{"formula": "Au2Sb", "sg": "#12", "xc": "r2SCAN", "volume [Å³ per atom]": 22}
{"formula": "HfCoAl3", "sg": "#62", "xc": "r2SCAN", "volume [Å³ per atom]": 16}
{"formula": "AgAuO2", "sg": "I4122", "xc": "r2SCAN", "volume [Å³ per atom]": 15}
{"formula": "Sr2AuO2Cl", "sg": "#166", "xc": "r2SCAN", "volume [Å³ per atom]": 22}